Calculations on corundum-type Lu2S3 with r2SCAN yield a magnetic moment of 0.0 μB/atom.

Calculations on the (100) surface of HgAl2O4 [Fd-3m] with r2SCAN yield a surface energy of 0.9 J/m2.

Calculations on BaV(PO4)2 [C2/m] (element: O) with r2SCAN+U yield an energy of a vacancy of O in a face of 4.22 eV.

Calculations on the (010) surface of Ti3CuSi3 [Cmcm] with r2SCAN yield a work function of 4.0 eV.

With r2SCAN, we obtain for a Ti16Ru15Cu(111) slab [Fm-3m] a surface energy of 2.9 J/m2.

With r2SCAN, we obtain for Pb2RuO6 [P42/mnm] a magnetic moment of 0.0 μB/atom.

With r2SCAN+rVV10, we obtain for CsSc2S3 [P-3m1] a magnetic moment of 0.0 μB/atom.

Calculations on LaTiTaO6 [P-31m] with G0W0 from r2SCAN yield a calculated excess of the least direct gap over the band gap by G0W0, before the exciton of 0.04 eV.

With r2SCAN, we obtain for Ti8B16H [P-6m2] a density of 4.49 g/cm³, a cohesive energy of 6.56 eV/atom and a states at Fermi level of 0.176 per eV per atom.

Calculations on ordered ZnTe0.8Se0.2 [I-4] with r2SCAN yield a shear modulus of 26 GPa and a Young's modulus of 67 GPa.

Calculations on CoTe [P4/nmm] with r2SCAN+rVV10 yield a calculated band gap of 0.0 eV.

Calculations on ZnCl2 [P42/nmc] with HSE06 yield a calculated least direct gap of 5.40 eV.